Calculated properties

* interstitial H near the interface of nitrided SiO2 on Si0.75Ge0.25(110) strained to Si, 5.1 Å inside a-SiO2 from interface 2, coordinated by 1 O (q = +1) or 1 Si (q = -1): TASK (remark: one site in one model; shallow levels aren't counted; its depth differs with its charge) stable charge with the Fermi level at the VBM of Si0.75Ge0.25 1 e, stable charge with the Fermi level at the CBM of Si0.75Ge0.25 -1 e
* gallium nitride (GaN), pair made of Al substituting for Ga and an interstitial F atom (Al(Ga)–F(i)), charge 0, spin 1/2, about Cs symmetry, nucleus: Ga with 4 N at 1.96 to 1.97 Å, 2.56 Å from the atom with the most spin: DD-PBE0 on HSE06 geometries (remark: this charge is never the stable one; the isotropic part lacks core polarization) isotropic ⁶⁹Ga hyperfine coupling a -49.9 MHz, axial ⁶⁹Ga hyperfine coupling b (A∥ = a + 2b) 1.50 MHz
* a layer of atomic O on the Ru(10-10) surface, 14.4 O atoms/nm²: BEEF-vdW on rescaled rev-vdW-DF2 geometries (remark: the same calculation in rev-vdW-DF2 missed its lab check on pure metals; metastable, as a structure with a displaced host atom lies lower) mean adsorption energy per O atom (O taken from gaseous H2O minus H2, negative if exothermic) 0.47 eV
* one Cl atom replacing one O atom in amorphous Ga-Zn oxide (Ga:Zn atomic ratio 1:5), site average: DD-PBE0 (remark: a learned potential made the glass; not checked against measurements; some of its traps are shallow in r2SCAN, and may ionise in a larger cell) transition level below conduction band (+1/-1) 0.09 eV
* monoclinic hafnium oxide, Os substituting for Hf (OsHf), Q = +2, S = 1, ~C1: HSE06 net spin on all the Hf atoms 0.02 electrons, net spin on all the O atoms 0.63 electrons, net spin on all the Os atoms 1.35 electrons
* ordered AlSb0.5As0.5 in P-4m2, interstitial Co atom (Co(i)), ordered alloy: r2SCAN+rVV10 Bader charge of the Co atom (defect charge +1) 0.17 e
* TiC in Fm-3m, Sb migration by the vacancy mechanism, on Ti's site, paired with a vacancy of Ti, rich limits set by the pure elements or spontaneous vacancies, ignoring other compounds: PBEsol on r2SCAN geometries (remark: the same calculation in r2SCAN missed its lab check; a lower path may be missing; diffusion in real samples may be far faster) activation energy of diffusion with equilibrium vacancies (Ti-rich) 8.18 eV, activation energy of diffusion with equilibrium vacancies (C-rich) 7.51 eV
* layered hexagonal (held flat) ZnO with Na on 8.33% of the cation sites and In on 8.33% of the cation sites, stress-free, one quasi-random Zn40Na4In4O48 cell: PBEsol (remark: the same calculation in HSE06 missed its lab check) calculated band gap (counting any defect levels) 0.59 eV